Calculated properties

With vdW-DF-C09, we obtain for In2GaPAs2 [Imm2] a formation energy of -0.20 eV/atom.

With PW91, we obtain for HfWO5 [I4mm] a formation energy of -2.70 eV/atom.

With PBEsol, we obtain for Hf5Nb3C8 [P4/mmm] (P4/mmm order with 50% unlike pairs) a formation energy of -0.87 eV/atom.

Calculations on SrSc2TiO6 [P4/mmm] with r2SCAN yield a formation energy of -2.77 eV/atom.